First-principles data

bare Rh(111), surface Rh atom (bonded to 9 Rh, and to O of the adsorbate; 0.1 Å above the adsorbate-free surface's top heavy atom; one of 3 alike) beside intact adsorbed Si(OEt)4, coverage 1.01 per nm²
functional: RPBE ΔSCF on r²SCAN+rVV10 geometries
remark: its lab check passed, but had no case like this
Rh 3d5/2 XPS peak position on a Fermi-referenced binding-energy scale calibrated with one measured line: 306.87 eV
Rh 3d5/2 core-level shift with respect to the substrate line: -0.35 eV